First-principles data

1. HF/HCl-induced Si–O scission in Si(OH)3-OSiH3 (a cluster mimicking SiO2) in aqueous medium, associative mechanism, 3 additional explicit waters, preformed etchant complex at 1 mol/L: r²SCAN-D4/SMD//B3LYP-D4 (remark: this method missed its lab check; in ωB97M-V/SMD it lies below a neighboring minimum, so is no barrier from that side) G(TS3, Si-O breaking) − ΣG(isolated reactants) at 25 °C 32.9 kJ mol⁻¹
2. amorphous InGaZnO4, In atom (bonded to 5 O at 2.07 to 2.22 Å), defect-free, quenched sample 4: HSE06 on r²SCAN geometries (remark: such values missed their lab check, which had only other elements; a learned potential made the glass; the sign means little, as η is near 1) ¹¹⁵In nuclear quadrupole coupling constant (C_Q) 266 MHz
3. ion-pair production in the gas phase (e + MoOClI → MoOCl⁺ + I⁻ + e): CCSD(T)//ωB97X-D3(BJ) (remark: not checked against measurements; some of this molecule's thresholds have a large triples correction) thermodynamic threshold (T = 0 K) 8.43 eV
4. P on S's site in free-standing monolayer 1T-PtS2: rev-vdW-DF2 (remark: such values missed their lab check) E(1+/0) - E_VBM 0.04 eV, E_CBM - E(1+/0) 1.72 eV, ε(+1/0) vs. vacuum -6.52 eV, E(0/1-) - E_VBM 1.06 eV, E_CBM - E(0/1-) 0.70 eV, ε(0/-1) vs. vacuum -5.50 eV
5. dissociation of adsorbed CH3CHC(O)CHCCHCHCH into adsorbed CH3CHC(O)CHCCHCHC and H on Ru(0001): r²SCAN+rVV10//rev-vdW-DF2 (remark: the same calculation in rev-vdW-DF2 missed its lab check) transition-state energy relative to the adsorbed reactant 0.28 eV
6. dissociation step *Rh(CH2CHCH2)3 → *Rh(CH2CHCH2)2 + *CH2CHCH2 on O/Rh(111) with 5.1 O atoms per nm² already on the surface, slab area 1.57 × 10⁻¹⁴ cm² per cell: optB88-vdW//rev-vdW-DF2 (remark: the same calculation in rev-vdW-DF2 missed its lab check on clean surfaces' barriers; only an estimate, as no saddle converged) transition-state energy relative to the adsorbed reactant 0.50 eV
7. a free-standing (010) film of 6 cation layers cut from monoclinic (P21/c) HfO2, in-plane lattice relaxed, with areas as cut, bare: r²SCAN+rVV10 (remark: not checked against measurements; the k-mesh can miss a band edge) energy from the valence band maximum to the vacuum level (average of both surfaces) 8.41 eV, EA (average of both surfaces) 3.99 eV, computed band gap (counting any surface states) 4.42 eV
8. Si(110), with one H on each top Si atom, after adsorbing 1.6 H per nm², 1.25 nm² cell: r²SCAN+rVV10 (remark: a rebuilt layer, which a real surface needn't reach; this method missed its lab check on level shifts) vacuum-level shift ΔE_vac from the unmodified surface, with the slab-interior potential as reference 0.06 eV
9. gaseous CMe4, name: neopentane: binary-encounter-Bethe (BEB) theory on Hartree-Fock orbitals with an ωB97M-V threshold (remark: not checked against measurements) ⟨σ_ion v⟩ for Maxwellian electrons at kT_e = 2 eV 2.1e-16 m³/s, ⟨σ_ion v⟩ for Maxwellian electrons at kT_e = 3 eV 2.1e-15 m³/s, ⟨σ_ion v⟩ for Maxwellian electrons at kT_e = 5 eV 1.6e-14 m³/s, ⟨σ_ion v⟩ for Maxwellian electrons at kT_e = 10 eV 9e-14 m³/s
10. amorphous oxide with a metal composition of In:Ga:Zn = 3:1:2, O atom (bonded to 3 In and 1 Zn; 2.95 Å from the defect) at an O vacancy holding one H (charge +1; as H on metal; the missing O was bonded to 4 In; nearest metals In at 2.1 Å, In at 2.3 Å, In at 2.3 Å, In at 2.5 Å and Ga at 3.5 Å): DFT-r2SCAN (remark: such values missed their lab check; a learned potential made the glass; the sign means little, as η is near 1) ¹⁷O quadrupole coupling C_Q (eQV_zz/h) 2.80 MHz, asymmetry parameter of the nuclear quadrupole interaction 0.95
11. a-InZnO (In:Zn = 1:2), Zn atom (neighbours O at 1.95, 1.98 and 1.99 Å; nearest metal Zn at 2.65 Å; 2.04 Å from the defect) at an O vacancy holding one H (charge 0; as H on metal; the missing O was bonded to 1 In and 3 Zn; nearest metals Zn at 2.0 Å, Zn at 2.2 Å, Zn at 2.3 Å, In at 2.4 Å and Zn at 2.7 Å): LAK on r²SCAN geometries (remark: not checked against measurements; a learned potential made the glass; it may ionize in a larger cell; the isotropic part lacks core polarization; this form is never the stable one in HSE06) isotropic HFCC of ⁶⁷Zn 234 MHz, ⁶⁷Zn HFC tensor principal value of least magnitude 221 MHz, ⁶⁷Zn hyperfine principal value (intermediate in magnitude) 224 MHz, ⁶⁷Zn hyperfine principal value (largest in magnitude) 256 MHz
12. Cu (#225), I at a vacancy trap site, equilibrium vacancies, 1 bar I2, compound formation excluded: DFT-r2SCAN (remark: not checked against measurements) common logarithm of the equilibrium I-to-host atom ratio in solid solution at 100 °C -44.9, common logarithm of the equilibrium I-to-host atom ratio in solid solution at 400 °C -27.0, common logarithm of the equilibrium I-to-host atom ratio in solid solution at 800 °C -18.6
13. Al(MeCp)I adsorbed on Al/Sc-terminated Al3Sc(111): r²SCAN+rVV10//rev-vdW-DF2 (remark: the same calculation in rev-vdW-DF2 missed its lab check; an adsorbate has partly split) formation energy relative to Al(s), CH4(g), HI(g) and H2(g) 4.41 eV
14. the gas-phase reaction Mo(NtBu)2(NMe2)2 + H2 → Mo(NtBu)2H(NMe2) + HNMe2: r²SCAN-D4//PBE0-D3(BJ) (remark: not checked against measurements) one-step enthalpic barrier at 298 K, measured from the isolated reactants 113.1 kJ mol⁻¹
15. gas-phase reaction Mo(MeCp)(CO)2(NO) → Mo(MeCp)(CO)(NO) + CO: a collision-limit estimate on ωB97M-V//PBE0-D3(BJ) (remark: not checked against measurements) log10 of the upper limit to the high-pressure-limit rate constant (s⁻¹) at 200 °C -3.9, log10 of the upper limit to the high-pressure-limit rate constant (s⁻¹) at 300 °C -0.1, log10 of the upper limit to the high-pressure-limit rate constant (s⁻¹) at 400 °C 2.6
16. electron-induced loss of a singly charged fluorine cation from gas-phase SiF3Br leaving neutral SiF2Br and 2 free electrons: ωB97M-V//ωB97X-D3(BJ) (remark: not checked against measurements) thermodynamic threshold (T = 0 K) 24.26 eV
17. amorphous oxide with a metal composition of In:Ga:Zn = 1:3:2, Zn atom (bonded to 4 O at 1.90 to 2.31 Å), undefected host, quenched structure no. 3: DFT-r2SCAN (remark: such values missed their lab check; a learned potential made the glass) ⁶⁷Zn quadrupole coupling constant (C_Q) 49.3 MHz, asymmetry parameter of the nuclear quadrupole interaction 0.46
18. amorphous In-Ga-Zn oxide (In:Ga:Zn = 1:2:1), Zn atom (bonded to 5 O at 1.96 to 2.19 Å), defect-free, quenched sample 2: DFT-r2SCAN (remark: such values missed their lab check; a learned potential made the glass) ⁶⁷Zn quadrupole coupling constant (C_Q) -22.8 MHz, asymmetry parameter of the nuclear quadrupole interaction 0.44
19. rearranged OH-bearing amorphous SiO2 slab with 4.1 F atoms per nm² in place of OH, periodic surface cell, 1.45 nm² in area: r²SCAN+rVV10 (remark: a rebuilt layer, which a real surface needn't reach; one patch of a glass that a learned potential made) Q_Bader (mean) of added F bound to 1 Si -0.86 e, mean F-Si bond length for added F bonded to 1 Si 1.567 angstrom
20. Pca2_1 Hf0.5Zr0.5O2 (001) slab in vacuum (6 cation layers), polar axis c, Hf and Zr in alternate planes, 1×2 cell, with 2 × (OH⁻ added on the positive face and H⁺ added on the negative face), doped with 1 Si for Hf per 53 Å² cell, dopants in the outermost cation layer at the polarization's positive face: r²SCAN on r²SCAN+rVV10 geometries (remark: not checked against measurements; sensitive to the arrangement of H) dopant-induced shift in the vacuum-level step ΔE_vac (P+ surface minus P− surface) -0.15 eV
21. breakup of the free negative ion IrO2Br2⁻ into IrO2Br and Br⁻ fragments: ωB97M-V//ωB97X-D3(BJ) (remark: not checked against measurements; unsure, as CCSD(T) disagrees) dissociation energy at 0 K 1.80 eV
22. Zr2SbP (#194), r2SCAN-relaxed structure: LAK areal ballistic conductance for transport normal to the (0001) plane 0.164 ×10¹⁵ S/m², areal ballistic conductance for transport normal to the (10-10) plane 0.202 ×10¹⁵ S/m², areal ballistic conductance for transport normal to the (11-20) plane 0.206 ×10¹⁵ S/m², areal ballistic conductance for transport normal to the (10-11) plane 0.202 ×10¹⁵ S/m²
23. an SnS-type monolayer of GeS, at -1% biaxial strain, in a form with the cell's two metals shifted opposite ways, on the polar form's lattice: DFT-r2SCAN (remark: not checked against measurements) ΔE vs. the polar structure 256.09 meV per 4-atom cell
24. interstitial B at the Σ3 (111)[1-10] symmetric tilt grain boundary in bcc Mo, one B atom per 0.17 nm² of boundary, pulled along its normal at 0 K with the lateral lattice held, 30-site bicrystal 4.5 Å across at its narrowest with boundaries 14 Å apart: DFT-PBEsol (remark: not checked against measurements) theoretical tensile strength change compared with the solute-free boundary -11.1 %